Formula; Case; Theory; Remark; Result
silanol-terminated SiO2 (α-cristobalite, (101) face) with 4.9 single ≡Si–OH sites per nm²; "Hf atom (in C6H18HfN3; bonded to 3 N, and to 2 O of the surface) of the adsorbed product of the step O-H* + HfCp(NMe2)3 → O-Hf(NMe2)3* + CpH, surface coverage 0.61 nm⁻²"; r2SCAN on r2SCAN+rVV10 geometries; the product may have lower forms; "ground-state Bader charge of Hf 2.43 e; atoms-in-molecules (AIM) charge on Hf with the core vacancy present and its charge counted 2.47 e; increase in the adsorbate's Bader electron population with the core hole (an overestimate of the charge transfer) 0.21"
single Cu adatom on Cu(110) under 3% biaxial compressive strain; -; RPBE; not checked against measurements; "hopping barrier along the easiest diffusion direction 0.207 eV; ΔE_hop, second easiest direction 0.933 eV"